compound; system; method; Hirshfeld spin population on the terminal H atom bonded to the central Fe; Hirshfeld spin on the bound CO
gaseous FeCpH(CO)⁻; doublet, anion of: carbonyl(cyclopentadienyl)hydridoiron; ωB97X-D3(BJ); -0.01; -0.14